HSE12s+SOC predicts that Hf2NSe [P63/mmc] has a density of states within about 0.2 eV of the Fermi level of 0.368 states/eV per atom.
GGA-PBEsol predicts that Co$_{2}$SrAs$_{2}$ [I4/mmm, No. 139] has a density of states within about 0.2 eV of the Fermi level of 0.712 states/eV per atom, a spin polarisation near the Fermi level of 29.71 % and a largest spin moment on one atom of 0.435 μB.